* Ti5Se4 (001) surface (I4/m), 3.4 Å thin film: BEEF-vdW EA 3.9 eV
* Ta4Ti3VFe4 (P2/m): GGA-PBEsol volume per atom 14 Å³/atom
* Pr2BiO2 (101) surface (I4/mmm), 7.6 Å thin film: GGA-PBEsol (remark: doubtful) spin polarisation near the Fermi level 86.82 %
* RhPt8Pd2 (001) surface (C2/m), 5.9 Å thin film: r²SCAN calculated VBM–CBM gap 0.0 eV
* Fr2RbNbTe4 (I-42m): BEEF-vdW electron effective mass 0.82 m_e
* Zr4CoIrPt2Cu4Al4 (I-42m): vdW-DF-C09 calculated VBM–CBM gap 0.0 eV
* InGaWO6 (100) surface (P-421m), 7.0 Å thin film: HISS+SOC (remark: doubtful: the cells may differ in a second way, such as a distortion that only some of them made, so their differences needn't come from the stated change) calculated VBM–CBM gap 4.7 eV
* Ti2Co3Cu3 (Fmmm): HSE volume per atom 12 Å³/atom
* Cr2Mn, slab model of the (0001) surface, slab thickness ca. 12 Å, Miller indices {111} in the underlying cubic lattice, W substitution at the outermost Cr positions: LDA total magnetic moment per atom 0.1 μB per atom
* Cs2CeCl6 (cesium hexachlorocerate(IV)) (Fm-3m), (111) surface plane, 12.2 Å thin film: r2SCAN+D4 EA 5.3 eV
* SrRuFeO6 (11-20) surface (P312), 5.0 Å thin film: PBEsol+SOC total magnetic moment per atom 0.4 μB per atom
* SnSbAs2 (R3m), lead substitutional on antimony (Pb(Sb)), 1 out of 7: optB86b-vdW N(E) within ~0.4 eV of EF 0.407 states/eV per atom
* CrMn2Co (110) surface (P4/mmm), 8.1 Å thin film: optPBE-vdW (remark: doubtful) N(E) within ~0.2 eV of EF 0.893 states/eV per atom, spin polarisation near the Fermi level -1.83 %, max. atomic spin moment ms 2.819 μ_B
* RuSb (Pnma): OFR2 N(E) within ~0.4 eV of EF 0.870 states/eV per atom
* L12 TiRh3, platinum substitutional on titanium (Pt(Ti)), 1 out of 8: r²SCAN N(E) within ~0.4 eV of EF 0.838 states/eV per atom
* KCdCO3F (P-6c2), barium substitutional on potassium (Ba(K)), 1 out of 6: r²SCAN cell parameter a 5.145 Å, length of lattice vector c 8.969 Å, average nearest-neighbor distance at the 9-coordinate dopant site 2.780 Å, ΔV_atom/V_atom 1.587 %